DFT results

non-crystalline SiAlOxNy (Si:Al = 51:49, O:N = 92:8)
functional: r2SCAN
remark: a learned potential made the glass
energy of formation: -2.809 eV atom⁻¹

non-crystalline As36S53Sb11
functional: r²SCAN+D3
remark: a learned potential made the glass
energy of formation: -0.084 eV atom⁻¹

amorphous Si92Ti8 oxynitride with 26% N
functional: r2SCAN
remark: a learned potential made the glass
energy of formation: -2.351 eV atom⁻¹

amorphous Si91Al9 oxynitride with 36% N
functional: r2SCAN
remark: a learned potential made the glass
energy of formation: -2.142 eV atom⁻¹

non-crystalline As11Se72Si17
functional: r²SCAN+D3
remark: a learned potential made the glass
energy of formation: -0.206 eV atom⁻¹

non-crystalline Al0.49Si0.29Mg0.17Ti0.05O1.585
functional: r2SCAN
remark: a learned potential made the glass
energy of formation: -3.029 eV atom⁻¹

non-crystalline Si0.76Ta0.17Y0.07O2.05
functional: r2SCAN
remark: a learned potential made the glass
energy of formation: -2.958 eV atom⁻¹

non-crystalline Al0.74Si0.26O1.63
functional: r2SCAN
remark: a learned potential made the glass
energy of formation: -3.051 eV atom⁻¹